Computed values

| Compound | Case | Theory | Lowest q = 0 optical phonon frequency ν$_{opt}$ (minus sign if imaginary) [cm^-1] |
|---|---|---|---|
| GaSb | -0.8% uniaxial strain along [001] | PBEsol | 220.5 |